First-principles data

Calculations on an O atom (bonded to 1 In, 1 Ga and 1 Zn; 2.50 Å from the defect) at an O vacancy (charge 0; the missing O was bonded to 1 In and 2 Ga; nearest metals In at 1.6 Å, Ga at 1.6 Å, Ga at 2.5 Å, Ga at 3.3 Å and Ga at 3.6 Å) in a-InGaZnO4 (low density, 4.75 g/cc) with HSE06 on r2SCAN geometries (remark: such values missed their lab check; a learned potential made the glass; includes a lasting rearrangement of the glass) yield an electric quadrupole coupling constant C_Q of the O-17 nucleus of 5.84 MHz.